Crystal, Space group, System, Theory, Remark, Result
Mo, No. 229, "vacancy-mediated migration of Y, on Mo's site, paired with a vacancy of Mo", r2SCAN meta-GGA, this method missed its lab check on differences between solutes, "Ea for diffusion, equilibrium cv 4.18 eV; diffusion activation energy at constant vacancy concentration 1.07 eV"
F-terminated α-Al2O3(0001) (15.3 F/nm²), -, "ligand transfer F* + SiBr4 → Br* + SiFBr3, which hands Br to a top Al atom (originally bonded to 3 O and 3 F), 1.37 nm² cell", rev-vdW-DF2//r2SCAN+rVV10, not checked against measurements; a surface atom is also pulled from its site; the product has a lower form, reaction energy from the separated reactants to the separated products 2.04 eV; product desorption energy 0.32 eV
"monoclinic HfO2(-111) with oxygen replaced by sulfur at 0.8 per nm², starting from the clean surface", -, "recoil ejection of S from the surface, kick along the outward normal to the S atom, which has 3 S-Hf bonds to the surface and is outermost, 1.31 nm² cell at 0 K", PBEsol on r2SCAN geometries, not checked against measurements, "E_removal (neutral S to infinite separation, unrelaxed) 7.99 eV"
the third transition state in the aqueous cleavage of the Ge-Ge bond of Ge(OH)2F-GeH3 (a cluster model of germanium) by F⁻, -, "3 further explicit waters, etchant at 1 mol/L, associative path; at this point: Ge-Ge breaks", B3LYP-D4/C-PCM, -, Ge(central)–Ge(leaving) bond length 3.447 angstrom; magnitude of the imaginary wavenumber 97 cm^-1
rutile GeO2 (P42/mnm) with Ce/(Ce+Ge) = 4.17% (1.5×10²¹ cm⁻³), -, "periodic array of neutral dopants, at the undoped r2SCAN lattice, site symmetry mmm, no spin-orbit coupling", TASK on r2SCAN geometries, "not checked against measurements; another form is close in energy, and other methods may prefer it", "computed Ē_IB − E_VBM of the lowest in-gap impurity band 3.08 eV; computed lowest in-gap impurity band, lower edge relative to the valence band maximum 2.87 eV; computed lowest in-gap IB top above the VBM 3.22 eV; occupation of the lowest dopant-induced band in the gap 0.0 %; cerium share of the lowest impurity-derived band in the band gap 98 %; fraction on the neighbours of Ce of the lowest impurity band in the gap 2 %"
reaction in which H2O2 in water oxidizes the germanium–tin bond of the GeSn model cluster GeF3-SnH3, -, "3 further explicit waters, etchant at 1 mol/L, multistep oxidation", ωB97M-V/SMD//B3LYP-D4, this method missed its lab check, "electronic energy ΔE of the first intermediate (an adduct) with the separated reactants as zero -28.6 kJ/mol; electronic energy of the second transition state relative to the separated reactants (Sn-O forms, Ge-Sn breaks and Ge-O breaks) 8.9 kJ/mol; electronic energy of the second intermediate relative to the separated reactants (with the bond broken and nothing in its place) -37.1 kJ/mol; electronic energy of the third transition state relative to the separated reactants (Sn-O forms and Sn-O breaks) -4.7 kJ/mol; electronic energy of the third intermediate relative to the separated reactants (with the bond broken and nothing in its place) -20.3 kJ/mol"
gaseous RuCpEt(CO), -, name: carbonyl(cyclopentadienyl)(ethyl)ruthenium, binary-encounter-Bethe (BEB) theory on G0W0 levels//ωB97X-D3(BJ), not checked against measurements, total ionisation cross section σ_ion for 50 eV electrons 27.0 Å²; total ionisation cross section σ_ion for 70 eV electrons 28.4 Å²; total ionisation cross section σ_ion for 100 eV electrons 27.7 Å²; total ionisation cross section σ_ion for 200 eV electrons 22.1 Å²; total ionisation cross section σ_ion for 500 eV electrons 13.0 Å²; total ionisation cross section σ_ion for 1000 eV electrons 7.91 Å²
"V_O filled by one H in amorphous In-Sb-O, In:Sb = 5:1", -, mean over sites, HSE06 hybrid DFT, "a learned potential made the glass; not checked against measurements; leaves out levels buried in the valence band, so may be too shallow; some of its traps are shallow in r2SCAN, and may ionise in a larger cell", "occupied Kohn–Sham defect level relative to the CBM, q = -1 -0.86 eV"
Sc-Al compound ScAl, No. 221, "Al-site Ga, rich limits set by the pure elements or spontaneous vacancies, ignoring other compounds", PBEsol on r2SCAN geometries, not checked against measurements, "solution energy of Ga under Sc-rich conditions, relative to bulk Ga -1.24 eV; solution energy of Ga under Al-rich conditions, relative to bulk Ga -0.30 eV"
am-SiO2 with a surface OH concentration of 4.1 per nm², -, "surface O atom (bonded to Si, and to Si of the adsorbate; 0.3 Å below the adsorbate-free surface's top heavy atom; one of 2 alike) beside the adsorbed product of the step O-H* + O-SiH2Me* → (O)2SiHMe* + H2 (earlier: SiH3Me binds at O-H and loses H as H2), coverage 0.69 per nm²", HSE06 ΔSCF on r2SCAN+rVV10 geometries, "its lab check passed, but had no case like this; one small patch, and a learned potential made the glass; the surface is metastable, as it has a lower form; the product may have lower forms", "EB(O 1s) (adsorbate-free surface E_vac = 0, calibrated to one experimental line) 538.16 eV; EB(O 1s) − EB(substrate O 1s) -0.01 eV"
bare AlN(10-10), -, "band of the C-H stretch of CH3 bonded to N (the 4th highest in wavenumber of 6 such; 2 modes per cell) at the reacting site after the step Hf(NMe2)4 → Hf(NMe2)3* + NMe2*, 0.9 nm² cell", DFT (PBEsol), the product may have lower forms, intensity-weighted average harmonic wavenumber 2929 cm^-1
"β-Si3N4(0001) (6.0 NH2/nm², 6.0 NH/nm²)", -, "Zr atom (in C6H18N3Zr; bonded to 3 N, and to 2 N of the surface) of the adsorbed product of the step N-Zr(NEtMe)3* + NH3 → N-Zr(NH2)(NEtMe)2* + HNEtMe (earlier: Zr(NEtMe)4 binds at N-H and loses NEtMe as HNEtMe), coverage 0.67 per nm²", r2SCAN ΔSCF on r2SCAN+rVV10 geometries, not checked against measurements; the product may have lower forms; less sure for a transition metal in a compound, core-level Zr 3d5/2 binding-energy shift (relative to Zr bonded to 4 N in gaseous Zr(NEtMe)4) -0.96 eV; initial-state part of the Zr 3d5/2 shift (relative to Zr bonded to 4 N in gaseous Zr(NEtMe)4) -0.23 eV; final-state (screening) part of the Zr 3d5/2 shift (relative to Zr bonded to 4 N in gaseous Zr(NEtMe)4) -0.73 eV
Ru-Al compound Ru2Al3, No. 139, "vacancy-mediated migration of Fe, on Ru's site, paired with a vacancy of Ru", RPBE on r2SCAN geometries, not checked against measurements, binding energy of the solute–vacancy pair (positive values mean binding) 0.18 eV
"chlorine interstitial defect in a-Ga-Zn-O, Ga/Zn = 1/2", -, "at a site where it rests at charge -1 as a chloride ion, with Cl bonded to Zn at 2.30 Å, Zn at 2.38 Å, Fermi level at the conduction band minimum, against ½Cl2", DD-PBE0, a learned potential made the glass; not checked against measurements; one site in one model; may include the glass's own relaxation; includes a lasting rearrangement of the glass, E^f (q = -1) -2.30 eV
amorphous InGaZnO4 surface model (OH coverage = 6.9 nm⁻²), -, "band of the O-H stretch of OH bonded to Ga (one mode per cell) at the reacting site before the step O-H* + O-SiMe2(NMe2)* → (O)2SiMe2* + HNMe2 (earlier: SiMe2(NMe2)2 binds at O-H and loses NMe2 as HNMe2), 1.2 nm² cell", r2SCAN+rVV10, "one small patch, and a learned potential made the glass", mean bond distance of the stretching bonds 0.963 angstrom; Cartesian interatomic force constant along the bond 49.5 eV/Å²
dissociation of CHOH* into HCO* and H* on N-terminated ε-TaN(10-11), -, -, rev-vdW-DF2, not checked against measurements, ΔE of reaction with adsorbates at infinite separation -1.99 eV